Simulation summary

CrN2 (P6_3/mmc) by r²SCAN -> lattice thermal conductivity along a at 300 K by the Boltzmann equation in r2SCAN 165.84 W/(m K), lattice thermal conductivity along b at 300 K by the Boltzmann equation in r2SCAN 165.84 W/(m K), lattice thermal conductivity along c at 300 K by the Boltzmann equation in r2SCAN 203.99 W/(m K), free path beyond which half of the heat is carried at 300 K by the Boltzmann equation in r2SCAN 141.6 nm, mean lattice thermal conductivity with one isotope of each element at 300 K by the Boltzmann equation in r2SCAN 191.32 W/(m K), share of the heat-carrying phonons' scattering that is by four-phonon collisions at 300 K by the Boltzmann equation in r2SCAN 0.8 %
MnBaPF (P4/nmm) by HSE06 with independent particles, at long wavelengths -> long-wave birefringence by independent particles on HSE06's bands 0.237, long-wave refractive index by independent particles on HSE06's bands 2.45